rev-vdW-DF2 gives atomic sulfur on the bare TiN(100) surface (θ = 0.86 nm⁻²) (remark: the same calculation in r2SCAN+rVV10 missed its lab check; a bond of the surface opens) an E<sub>ads</sub> (negative for stable adsorption) of -4.03 eV.
DFT (r2SCAN) gives silicon interstitial in amorphous TiSi (optimized from starting points in the largest free-volume pockets, avg. over sites) (remark: a learned potential made the glass) a QTAIM charge of Si at the saddle point of the hop with the smallest migration barrier of -0.76 e, a volume enclosed by the zero-flux surfaces around Si at the lowest-barrier hop's saddle point of 17.1 Å3, a Si magnetic moment at the saddle point of the easiest hop of 0.0 Bohr magnetons and a NN distance of Si (saddle point, lowest-barrier hop) of 2.31 Å.
ωB97M-V/SMD//B3LYP-D4 with 12 explicit outer waters plus a DLPNO-CCSD(T) correction found without them predicts that the substitution step from [SiO(OH)<sub>3</sub>]⁻ to [Si(C<sub>2</sub>H<sub>3</sub>NO<sub>2</sub>)(OH)<sub>3</sub>]⁻ in water (C<sub>2</sub>H<sub>5</sub>NO<sub>2</sub> consumed, H<sub>2</sub>O released) (ligand, in any protonation state: acetohydroxamate) (remark: not checked against measurements, and ωB97M-V/SMD's mean absolute error on binding constants is 1.8 log units) has a log K<sub>eq</sub> at 25 °C of 2.0.
HSE06+rVV10 on r2SCAN+rVV10 geometries gives one K atom on suspended single-layer 1H-MoS<sub>2</sub> with one O substituting for S on the upper side (remark: the same calculation in r2SCAN+rVV10 missed its lab check) an E<sub>b</sub> at the lowest-energy site, relative to the free atom (positive = bound) of 2.37 eV, a ΔE<sub>TS</sub> for atom permeation, referenced to the gas-phase atom of 7.33 eV, a relative energy of the deepest site (zero: adatom on pristine sheet) of -0.46 eV and an energy at the top of the pass-through path measured from the adatom state on the pristine monolayer of 9.24 eV.
r2SCAN+rVV10 gives rutile TiO<sub>2</sub> with 2 Ti replaced by Sc and 1 oxygen vacancy in a supercell of 8 formula units (most stable of the arrangements considered, (110) epilayer, 0% equibiaxial strain, symmetry Imm2) (remark: not checked against measurements; for one orientation of the dopants) an O weight at the valence band maximum (VBM) of 0.99, a CBM Ti fraction of 0.90 and a CBM O fraction of 0.08.
ωB97M-V//ωB97X-D3(BJ) predicts that the gas-phase dissociative ionization e⁻ + Ge(O)Me2 → Ge(O)Me + CH3⁺ + 2 e⁻ (remark: not checked against measurements) has a reaction threshold energy from thermochemistry at 0 K of 12.59 eV.
PBEsol + dilute-defect thermodynamics gives Al<sub>3</sub>Ni (Pnma, #62) (Ni excess of 0.2 at.%) (remark: the same calculation in r2SCAN missed its lab check on diffusion in compounds) a sum of effective vacancy formation and migration energies for Al vacancy diffusion along b at 300 °C of 1.85 eV, a sum of effective vacancy formation and migration energies for Ni vacancy diffusion along b at 300 °C of 4.13 eV, an apparent activation energy for b-axis diffusion at 300 °C, Al interstitial mechanism, formation plus migration of 2.76 eV and an apparent activation energy for b-axis diffusion at 300 °C, Ni interstitial mechanism, formation plus migration of 1.16 eV.
LDA on r2SCAN+rVV10 geometries predicts that a shorted PbZr<sub>0.5</sub>Ti<sub>0.5</sub>O<sub>3</sub> FeCAP (P4mm phase, (001) orientation) with SrO-terminated SrMoO<sub>3</sub>(001) on both sides (17 cation planes thick, ending in (Zr,Ti)O2, ordered alloy, cubic perovskite SrMoO3 strained to fit the film, abrupt single-domain model) (remark: not checked against measurements; carriers spilled into the film in r2SCAN+rVV10, so barriers and fields reflect a pinned band edge, not the interface) has an electric field across the film thickness (negative when opposing the polarisation) of -4.6 MV/cm.
LAK on r2SCAN geometries gives an O atom (bonded to 2 Ga and 1 Zn; to 1 In, 2 Ga and 1 Zn without the defect; 2.89 Å from the defect) at interstitial H (charge +1; as a hydroxyl; nearest metals Zn at 2.3 Å, In at 2.4 Å, Ga at 2.5 Å, Zn at 2.7 Å and In at 3.0 Å) in amorphous In-Ga-Zn oxide (In:Ga:Zn = 4:2:3) (remark: such values missed their lab check; a learned potential made the glass; includes a lasting rearrangement of the glass) an oxygen-17 quadrupolar coupling C_Q of 2.93 MHz.
transition-state theory with Eckart tunneling on PBE0-D3(BJ)//ωB97X-D3(BJ) gives the gas-phase reaction Hf(N(CH3)2)3Cp + SiH3NHSiH3 → Hf(N(SiH3)2)(N(CH3)2)2Cp + HN(CH3)2 (second reactant: a molecular model of an imide bridge; surface modeled: silicon nitride) (remark: not checked against measurements) a log10 k at 100 °C (high-pressure limit, k in cm³ molecule⁻¹ s⁻¹) of -19.3, a log10 k at 200 °C (high-pressure limit, k in cm³ molecule⁻¹ s⁻¹) of -18.9, a log10 k at 300 °C (high-pressure limit, k in cm³ molecule⁻¹ s⁻¹) of -18.6 and a log10 k at 400 °C (high-pressure limit, k in cm³ molecule⁻¹ s⁻¹) of -18.3.
HSE06 on r2SCAN+rVV10 geometries gives a 180°-twisted SnS<sub>2</sub> bilayer with AbC AcB stacking (under a normal load of 2 GPa, stacking sequence read from the bottom, uppercase = anion) (remark: not checked against measurements) a theoretical energy band gap of 2.33 eV.
PBEsol on r2SCAN+rVV10 geometries gives perovskite SrTiO3 with 2 La for Sr and 2 Al for Ti in 8 formula units (one quasi-random cell, stress-free, space group Amm2, pseudocubic axes a ≤ b ≤ c) (remark: this method missed its lab check) an ε<sub>∞</sub> along a of 5.80, an optical dielectric constant along the b axis of 5.74 and a clamped-ion dielectric constant in the c direction of 5.74.
DFT (r2SCAN) predicts that a S substitutional on O (SO) in GaInO<sub>4</sub>Zn (P2/m, #10) (cations ordered, O site, first shell of 2 Ga + 2 Zn with mean distance 2.03 Å, m<sub>tot</sub> = 0 μB at q = +2 and 1 μB at q = +1, metastable (not lowest-energy) state at q = +2) (remark: one charge is never the lowest (negative U); one charge would lose its carrier to a band; one vibration describes it poorly; such values missed their lab check) has a ħω_eff, charge state q = +2, along the +2/+1 configuration coordinate of 31 meV and a ħω_eff, charge state q = +1, along the +2/+1 configuration coordinate of 21 meV.
PBE0-D3(BJ)//ωB97X-D3(BJ) gives the gas-phase dissociation MnMe2 → MnMe + CH3 (remark: not checked against measurements; a ground state's spin is unsure) a bond dissociation energy (BDE) at 0 K of 2.69 eV.
HSE06-D3(BJ)//r2SCAN+rVV10 predicts that the reaction O-H* + InCl3 → O-InCl2* + HCl (first ligand exchange) on (101) face of α-cristobalite (SiO<sub>2</sub>) bearing 4.9 single silanols (≡Si–OH) per square nanometre (periodic cell with a 1.63 nm² cross section) (remark: not checked against measurements) has a reactant adsorption energy (negative if bound) of -1.36 eV, an E(separated products) − E(separated reactants) of -0.26 eV, a reaction energy ΔE at the best site sampled, with reactants and products at infinite separation of -0.42 eV, a reaction energy ΔE<sub>r</sub> before product desorption, referenced to the separated reactants of -0.71 eV and a desorption energy E<sub>des</sub> of the gaseous product of 0.45 eV.
r2SCAN+rVV10 gives bis(tert-butylimido)bis(dimethylamido)molybdenum adsorbed on Cu2O(100) with 5.6 bridging OH per nm² (a model of copper's native oxide) (1.43 nm² cell) an adsorption-induced dipole moment per cell, positive if its positive end points away from the surface of 0.55 e Å, a zero-point vibrational energy correction to E<sub>ads</sub> of 0.06 eV and an entropy change upon adsorption within the harmonic approximation, T = 250 °C, p = 1 bar of -249 J/(mol K).